Within PET-OMat-S (machine-learned potential), the (11-20) surface of SrZrPI (R3m) (6.1 Å film) is found to have a surface energy of 0.5 J/m2.
Within PBEsol, Ag substituting for Cd (site 3 of 5) in Cd5ZnS5Te (P3m1) (1 in 20) is found to have a substitution energy of 1.4 eV.